Simulation summary

Compound  Space group  Case  Theory  Remark  Result
Cl-covered Si0.75Ge0.25(001)-2×1, strained to the lattice of Si (−1.0%)  -  reaction GeH4(g) + Cl* → H* + GeH3Cl(g) (exchange with a surface group; the two bonds swap partners) at a surface Si atom, 2.36 nm² cell  r²SCAN+rVV10  not checked against measurements; one random arrangement of the alloy  adsorption energy before reaction, E(adsorbed) − E(separated) -0.11 eV; reaction energy after desorption of the gaseous product, relative to the separated reactants 0.25 eV; product-complex energy relative to the separated reactants (products adsorbed, not yet desorbed) 0.22 eV; E_des (product) 0.03 eV
an isolated pair of neutral Cl and Br atoms  -  lowest electronic state found, relative to the separate atoms  scalar-relativistic CCSD(T)  not checked against measurements  interatomic potential energy U(r) at r = 1.5 Å 9.271 eV; interatomic potential energy U(r) at r = 1.6 Å 4.468 eV; interatomic potential energy U(r) at r = 1.8 Å -0.394 eV; interatomic potential energy U(r) at r = 2 Å -2.011 eV
noncentrosymmetric orthorhombic Pca2₁ polymorph of HfO2  -  (111) orientation, -1% biaxial strain, uniform P reversal, SA pathway (O across the cation planes) via Pbcm  r²SCAN+rVV10  -  mean anion travel with respect to the cation sublattice 0.671 Å; effective charge per anion over the polarisation reversal path -2.04 e
HCl at the clean hexagonal La2O3(0001) surface  -  molecularly adsorbed at 0.83 per nm²  r²SCAN+rVV10  not checked against measurements; at best metastable, as a reacted form is lower in r2SCAN+rVV10  E_ads (negative for stable adsorption) -0.27 eV
beta-Ga2O3  -  C_O-V_O, charge +1, spin 1/2, on the O site with 3 Ga at a mean 1.91 Å and the O site with 4 Ga at a mean 2.01 Å, about Cs symmetry, nucleus: Ga with 4 O at 1.84 to 1.88 Å, 3.17 Å from the atom with the most spin  r²SCAN on HSE06 geometries  this charge is never the stable one  ⁶⁹Ga quadrupole coupling constant 19.7 MHz; integrated spin magnetization in the atom's Voronoi volume 0.002 electrons
isolated Ni atom on suspended defect-free single-layer h-BN, strained 2% biaxially in tension  -  at the highest point of the minimum-energy path through the sheet  r²SCAN+rVV10  -  sheet distortion energy (E_dist) 8.33 eV
breakdown of Mo(CO)2* into Mo(CO)* and CO* on an Mo(321) surface carrying a preadsorbed N layer of 10.8 atoms per nm²  -  A = 1.11 nm²  harmonic transition-state theory on RPBE//rev-vdW-DF2  the surface itself rearranges; the layer rearranges into a higher form than its reference, and a lower one may exist; the layer has a lower arrangement that the search missed; the search may have missed a lower arrangement of the layer; only an estimate, as no saddle converged  base-10 logarithm of the forward reaction rate constant in s⁻¹ at 200 °C 1.6; base-10 logarithm of the forward reaction rate constant in s⁻¹ at 300 °C 3.5; base-10 logarithm of the forward reaction rate constant in s⁻¹ at 400 °C 4.8
orthorhombic (oIII, Pca2_1) Hf0.75Zr0.25O2 with 1.56% of its oxygen sites left vacant without charge compensation  -  fully relaxed, single Hf24Zr8O63 SQS  r²SCAN+rVV10  -  Z*(Hf), mean 5.26 e; Z*(Zr), mean 5.05 e; Z*(O), mean -2.64 e
Al_Sn in free-standing monolayer 1T-SnS2  -  -  r²SCAN+rVV10 + SOC  such values missed their lab check  charge-state transition level (+/2+) referenced to the VBM -0.29 eV; charge-state transition level (+/2+) under the CBM 2.24 eV; vacuum-referenced (+2/+1) charge transition level -7.40 eV; charge-state transition level (-/+) referenced to the VBM 0.61 eV; charge-state transition level (-/+) under the CBM 1.35 eV; vacuum-referenced (+1/-1) charge transition level -6.50 eV
c-Si  -  B_Si-Pt_Si, charge -1, Cs symmetry, local vibrational mode: the highest of 3, mainly a stretch of Si-B  r²SCAN  -  harmonic vibrational frequency shift on substituting ¹⁰B for the defect's ¹¹B 27.8 cm-1; Δω_harm (²⁸Si→³⁰Si, one Si at 2.01 Å from defect B) -3.4 cm-1
gas-phase EI fragmentation pathway CHFBr + e⁻ → CFBr + H⁺ + 2e⁻  -  -  ωB97M-V//ωB97X-D3(BJ)  not checked against measurements  thermochemical reaction threshold ΔE(0 K) 16.65 eV
fcc Ir  Fm-3m, #225  tantalum–vacancy pair moving on the iridium sublattice, path: the lowest for long-range travel  r²SCAN  -  migration barrier 2.64 eV
amorphous In-Ga-Zn-O (In:Ga:Zn = 5:1:3)  -  O atom (bonded to 2 In and 1 Zn; to 3 In and 1 Zn without the defect; 3.50 Å from the defect) at interstitial H (charge -1; as H on metal; nearest metals Zn at 1.7 Å, In at 1.7 Å, Zn at 2.5 Å, In at 3.1 Å and In at 3.3 Å)  r²SCAN  such values missed their lab check; a learned potential made the glass; usually not the lowest form at this charge  C_Q(¹⁷O) 4.37 MHz; EFG asymmetry parameter η 0.48
OH-terminated amorphous SiO2 (4.1 OH nm⁻²)  -  reaction O-H* + InCp → O-In* + CpH (InCp = (cyclopentadienyl)indium), supercell area of 1.45 nm²  optB88-vdW//r²SCAN+rVV10  r2SCAN+rVV10 missed its lab check on barriers; one patch of a glass that a learned potential made; the slab has a lower form  E_TS relative to the separated reactants -0.19 eV
InGaZnO4 with an amorphous structure  -  Zn atom (neighbours O at 1.94, 1.95 and 2.01 Å; nearest metal Ga at 2.90 Å; 1.91 Å from the defect) at an O vacancy (charge +1; the missing O was bonded to 2 Ga and 2 Zn; nearest metals Ga at 1.6 Å, Zn at 1.9 Å, Zn at 2.4 Å, Ga at 2.4 Å and Zn at 3.5 Å)  r²SCAN  not checked against measurements; a learned potential made the glass; the isotropic part lacks core polarization; this form is never the stable one in HSE06  A_iso(⁶⁷Zn) 204 MHz; smallest-magnitude principal value of the ⁶⁷Zn hyperfine tensor 193 MHz; zinc-67 principal hyperfine parameter A of intermediate magnitude 197 MHz; largest-magnitude principal component of the zinc-67 hyperfine interaction 222 MHz
Si vacancy on Ni/Si-terminated δ-Ni2Si(001)  -  most stable bulk-truncated termination  RPBE  not checked against measurements; its lowest form is Si vacancy plus Ni vacancy plus Ni adatom; a lower form of the defect may exist; may not be converged with the cell's size; this ideal face wouldn't be stable in equilibrium  300 °C effective formation energy referred to the bulk crystal at stoichiometry -0.21 eV
clean Si(001)-(2×1) surface  -  reaction H2O(g) → OH* + H* (dissociative adsorption; OH goes to the Si atom and H to the Ge atom) at neighbouring atoms of two dimers in one row (bare Si and bare Ge), surface supercell of 2.36 nm²  RPBE//r²SCAN+rVV10  r2SCAN+rVV10 missed its lab check on barriers; the path was followed in a higher electronic state  E_TS relative to separated reactants 0.13 eV; reverse barrier 1.42 eV
amorphous In-Ga-Zn oxide (In:Ga:Zn = 3:1:2)  -  In atom (neighbours O at 2.09, 2.09, 2.15, 2.19 and 2.26 Å; nearest metal Zn at 2.96 Å; 4.9 Å from the defect) at an O vacancy (charge +1; the missing O was bonded to 2 In, 1 Ga and 1 Zn; nearest metals Ga at 1.8 Å, In at 2.2 Å, In at 2.6 Å, Zn at 2.7 Å and Ga at 3.7 Å)  r²SCAN  not checked against measurements; a learned potential made the glass; it may ionize in a larger cell; this method's Ga and In couplings were 30 to 70% too small in two measured radicals; the isotropic part lacks core polarization; this form is never the stable one in HSE06  ¹¹⁵In isotropic hyperfine coupling constant 50.6 MHz; smallest-magnitude eigenvalue of the In-115 hyperfine matrix 49.9 MHz; intermediate-magnitude principal value of the ¹¹⁵In hyperfine tensor 50.0 MHz; ¹¹⁵In hyperfine interaction along the principal axis of strongest coupling 52.0 MHz
gas-phase EI fragmentation pathway OCH3 + e⁻ → CH3 + O⁺ + 2e⁻  -  parent molecule: methoxy radical  ωB97M-V//ωB97X-D3(BJ)  not checked against measurements; unsure, as CCSD(T) disagrees  thermochemical reaction threshold ΔE(0 K) 17.72 eV
Hf  P63/mmc  dissolved Cu  r²SCAN  this method missed its lab check on differences between solutes  activation energy for vacancy-mediated diffusion at equilibrium, referenced to the most stable site 3.24 eV
interstitial C solute at the (110) twin interface in NiSi with the MnP structure  -  segregant areal density 2.94 nm^-2  LAK + Landauer transport  the same calculation in r2SCAN missed its lab check on pure metals' clean boundaries  excess specific resistance relative to the clean boundary 1.24 fΩ m²; resistance–area product (RA) 2.42 fΩ m²; mean probability of electron backscattering at the interface 59.2 %; Landauer conductance divided by cross-sectional area 0.2444 ×10¹⁵ S/m²
an isolated pair of neutral Zr and Re atoms  -  lowest electronic state found, classical scattering by the repulsive part of the potential, by centre-of-mass energy  scalar-relativistic ωB97M-V  not checked against measurements  transport cross-section σ_tr at E = 100 eV 4.71 Å²; transport cross-section σ_tr at E = 300 eV 3.21 Å²; transport cross-section σ_tr at E = 1000 eV 1.90 Å²; transport cross-section σ_tr at E = 3000 eV 1.06 Å²
Ag  Fm-3m  free-standing 0.71 nm thick (111) film, 3 atomic layers  RPBE on rescaled r²SCAN geometries  not checked against measurements  per-atom excess energy E_exc vs. bulk (0 K) 0.177 eV/atom; energy relative to bulk, normalised to the nominal surface area (T = 0 K) 0.55 J/m²
Σ7 (21-30)[0001] symmetric tilt grain boundary in AlB2-type TiB2  -  -  r²SCAN  -  closest B-B approach 1.66 Å; minimum B-Ti distance 2.19 Å; closest Ti-Ti approach 2.68 Å